Compound & Space group & Case & Theory & Remark & Result & lab value \\
\hline
Y2Sc2In3N7 & Imm2 & - & PET-OMat-S (machine-learned potential) & - & formation enthalpy -0.9 eV atom⁻¹ & - \\
face-centered cubic Al & - & (111) face, 16.3 Å thick & GGA-PBE & - & surface energy σ 0.9 J m-2 & Al (Fm-3m): mean surface energy = 0.98 J/m² \\
orthorhombic MgCd$_2$S$_3$ & Pmn2$_1$, orthorhombic & (100) face, 4.1 Å thick & GGA-PBEsol & - & computed smallest direct gap 2.492 eV & - \\
CdI2-type MgI2 & P-3m1 & sheet, 1 layer & DFT-LDA & - & electron affinity χ 3.0 eV & - \\
monoclinic NaLi$_2$F$_3$ & P2$_1$/m, monoclinic & sodium-site strontium, substitution level 1/4 & GGA-PBEsol & - & mean distance between the dopant and its 6 nearest neighbours 2.390 angstrom; ΔV$_{atom}$/V$_{atom}$ 20.05 % & - \\
ilmenite NiTiO3 & R-3 & (0001) surface, 18.4 Å film & GGA-PBE & - & magnetic moment 0.4 Bohr magnetons per atom & - \\
rhombohedral ordered In$_{0.75}$Ga$_{0.25}$N & R3m, rhombohedral & neutral nitrogen vacancy defect (site 1 of 4), 32-atom cell, chemical potentials of the pure elements & PBEsol+D3 & doubtful: it includes the strain energy of another functional's geometry & E$_{form}$ 1.8 eV & - \\
2H-SnS$_2$ & P$\bar{3}$m1, trigonal & sheet, thickness 1 layer & PBE+D3(BJ) & - & computed electronic band gap 1.6 eV & SnS2 (P-3m1): band gap = 2.27 eV (monolayer) \\
W2CoB2 & Immm & (100) surface, 6.3 Å film & GGA-PBE & - & E$_{vac}$ − E$_F$ 4.7 eV & - \\
anduoite (RuAs$_2$) & - & (100) face, 5.4 Å thick & GGA-PBE & doubtful: it includes the strain energy of another functional's geometry & surface energy σ 1.9 J m-2 & - \\
trigonal Hf$_3$TaSe$_7$Te & P3m1, trigonal & neutral tantalum self-interstitial, 36-atom supercell & rVV10 & - & electronic DOS in a window of about ±0.4 eV centered on the Fermi energy 0.419 states/eV per atom & - \\
monoclinic Y$_2$ScGaAlN$_5$ & Cm, monoclinic & - & PET-MAD-S 1.6 (machine-learned potential) & - & atomic volume 12 Å^3/atom & - \\